Simulation summary

Compound & Space group & Functional & Heat of formation [eV atom⁻¹] \\
\hline
Pu6In2C & Fm-3m & r2SCAN & -0.44 \\
LiNb2O5 & P-1 & r2SCANh & -2.75 \\